DFT results

| compound | space group | functional | result |
|---|---|---|---|
| PuCeSr$_{2}$O$_{6}$ | #14 | r2SCAN+U | d$_{NN}$(Pu–O) 2.23 Å; d$_{NN}$(Ce–O) 2.24 Å; d$_{NN}$(Sr–O) 2.50 Å |
| HfIrPdIn | F-43m | r2SCAN | V/N 17.3 A^3/atom |
| Zn$_{2}$Au$_{4}$ScY | #166 | r2SCAN | Y 4d PDOS per atom integrated over occupied states 2.4; yttrium 4d band centre (filled states only, Fermi level at zero) -2.77 eV; Sc 3d PDOS per atom integrated over occupied states 2.0; scandium 3d band centre (filled states only, Fermi level at zero) -2.75 eV; Au 5d PDOS per atom integrated over occupied states 9.7; gold 5d band centre (filled states only, Fermi level at zero) -5.03 eV |
| NiMgO$_{2}$ | #123 | r2SCAN | avg. spin mag. moment per Ni (own + induced) 1.81 Bohr magnetons |
| AlPd$_{2}$Mg | #123 | r2SCAN | elastic stiffness constant C$_{11}$ 227 GPa; elastic stiffness constant C$_{12}$ 63.0 GPa; elastic stiffness constant C$_{13}$ 122 GPa; elastic stiffness constant C$_{33}$ 164 GPa; elastic stiffness constant C$_{44}$ 75.3 GPa; elastic stiffness constant C$_{66}$ 21.3 GPa |
| Sm$_{2}$SiO$_{4}$Se | #57 | r2SCAN | d$_{NN}$(Si–O) 1.63 Å; d$_{NN}$(Sm–O) 2.43 Å; d$_{NN}$(Sm–Se) 2.94 Å |
| Ir$_{6}$NiFe | #123 | r2SCAN | worst-axis ρ$_{0λ}$ 9.23 ×10⁻¹⁶ Ω m²; transport spin polarization P$_{t}$ -2 % |
| PuNaF$_{4}$ | #123 | HSE06 | computed minimum vertical gap between the valence and conduction bands 3.62 eV |